Simulation summary

tetragonal NaLiIn₂Se₄ (I4̄)
functional: GGA-PBEsol
Debye characteristic temperature from elastic data: 162.7 K

monoclinic Ga₂Al₂NP₃ (C2)
functional: PET-OMAD-S (machine-learned potential)
isotropic shear modulus μ (Hill approximation): 55.46 GPa
modulus of elasticity (Hill average): 140.2 GPa
Poisson's ratio νH in the Hill approximation: 0.264
Vickers hardness predicted by an empirical model: 8.375 GPa
polycrystalline longitudinal sound velocity: 6.952 km s⁻¹
transverse sound velocity vt of the polycrystalline aggregate: 3.936 km s⁻¹

trigonal Al₃BAs₃Sb (P3m1)
functional: GGA-PBEsol
isotropic shear modulus μ (Hill approximation): 32.97 GPa
modulus of elasticity (Hill average): 85.52 GPa
C11: 104.2 GPa
C12: 50.02 GPa
C13: 40.42 GPa
C33: 171.3 GPa

orthorhombic MoTi₃CN (Amm2)
functional: SOGGA
DOS near EF (about ±0.2 eV): 0.552 states/eV per atom

tetragonal Ru₂GaP (P4/mmm)
functional: GGA-PBEsol
calculated energy gap: 0.00 eV

monoclinic Al₂S₂ClBr (Cm)
functional: HSE06+D3
D_calc: 2.429 g/cc
mean NN distance: 2.206 Å
a: 14.13 Å
cell parameter along the b axis: 3.671 Å
unit-cell edge length c: 6.730 Å
conventional-cell β: 113.9 °

tetragonal Ta₂CrIr (P4/mmm), at 16 GPa
functional: HSE06
V/N: 14.4 A^3/atom

cubic ZrGe (Fm3̄m)
functional: WC
DOS near EF (about ±0.2 eV): 0.258 states/eV per atom
average vF: 4.574 10⁵ m/s

VSnPtSe6 (Cm)
functional: HSE06+D3(BJ)
DOS near EF (about ±0.2 eV): 0.289 states/eV per atom
spin polarization around the Fermi energy: 21.84 %
maximum spin magnetic moment on a single atom: 1.877 μ_B

cubic ScCuCoGa (F4̄3m)
functional: SevenNet-0 (machine-learned potential)
formation energy: -0.40 eV atom⁻¹

tetragonal MoAl₄ (I4/m)
functional: r²SCAN
D_calc: 4.500 g/cc
mean NN distance: 2.662 Å
a: 6.551 Å
unit-cell edge length c: 3.506 Å
avg. NN distance at the Mo site (12 neighbors): 2.773 Å
observed: MoAl4 (Cm): density = 4.287 g/cm³ (X-ray)

trigonal CdTiTeO₆ (P312)
functional: MS0
remark: doubtful
directional harmonic mean hole mass ⟨1/mh*⟩⁻¹: 1.687 m0

monoclinic K₂AcLaS₄ (P2/m)
functional: r2SCAN+D3(BJ)
remark: doubtful
conduction-band effective mass: 0.65 m0

triclinic ordered SiS₁.₅Se₀.₅ (P1)
functional: r2SCAN+D3(BJ)
a: 5.580 Å
cell parameter along the b axis: 5.590 Å
unit-cell edge length c: 6.263 Å
D_calc: 2.528 g/cc
mean NN distance: 2.156 Å
avg. distance from Si to its 4 NNs: 2.168 Å

tetragonal Na₄GaI₅ (I4/m)
functional: r²SCAN
static dielectric constant ε0: 13.4

triclinic Na₃LiSn₂O₆ (P1)
functional: HSE06
calculated energy gap: 3.81 eV

BaSrAuAg (F-43m)
functional: MS2
DOS near EF (about ±0.2 eV): 0.722 states/eV per atom
average vF: 5.203 10⁵ m/s

antiperovskite Co₃PdN
functional: HSE06
formation energy: -0.19 eV atom⁻¹

rhombohedral PbSnTe₂ (R3m), +1.2% axial strain in the [11̄00] direction
functional: CHGNet 0.3.0 (machine-learned potential)
V/N: 34.6 A^3/atom

Ge6MoWCo4 (I4/mmm)
functional: vdW-DF-C09
DOS near EF (about ±0.4 eV): 0.852 states/eV per atom

trigonal Cd₆S₂SeTe₃ (P3m1)
functional: Stillinger-Weber (force field)
C44: 24.26 GPa
Poisson's ratio νH in the Hill approximation: 0.276
polycrystalline longitudinal sound velocity: 3.833 km s⁻¹
transverse sound velocity vt of the polycrystalline aggregate: 2.131 km s⁻¹
Debye characteristic temperature from elastic data: 228.3 K

tetragonal Pb₃ZrTi₂O₉ (P4mm)
functional: HISS
calculated energy gap: 3.55 eV

trigonal VBrCl (P3m1)
functional: r2SCAN+D3(BJ)
remark: not the ground state; without LO-TO splitting
highest optical phonon frequency at Γ: 270 1/cm

monoclinic VWGe₄ (C2/m)
functional: r²SCAN
formation energy: 0.01 eV atom⁻¹

monoclinic Cs₂KRbO₄Cl₂ (Cm)
functional: HSE06
formation energy: -1.13 eV atom⁻¹

orthorhombic Ba₂SnOS₃ (Immm)
functional: r2SCAN+D3(BJ)
calculated min. direct gap: 1.113 eV

monoclinic CdZn₂Te₃ (Cc)
functional: PBEsol+D3
formation energy: -0.22 eV atom⁻¹

tetragonal AgCuCdSiTe₄ (I4̄)
functional: r2SCAN+SOC
directional harmonic mean hole mass ⟨1/mh*⟩⁻¹: 0.158 m0

SnPb4SeTe4 (C2/m)
functional: GAM
formation energy referenced to the C2/m phases of Pb₅SeTe₄ and Sn₅SeTe₄: -0.838 meV atom⁻¹

Sc5Al2N7 (R-3m), +1.5% biaxial strain in the (0001) plane
functional: r²SCAN
out-of-plane strain normal to (0001): -0.557 %

cubic Zr₃AlC (Pm3̄m)
functional: GGA-PBEsol
frequency of the lowest Γ-point optical mode (negative values denote imaginary frequencies): 177.8 1/cm

hexagonal Zr₂NS (P6₃/mmc)
functional: GGA-PBEsol
C33: 320.8 GPa
C44: 143.2 GPa
Poisson's ratio νH in the Hill approximation: 0.256
polycrystalline longitudinal sound velocity: 7.151 km s⁻¹
transverse sound velocity vt of the polycrystalline aggregate: 4.097 km s⁻¹
Debye characteristic temperature from elastic data: 555.2 K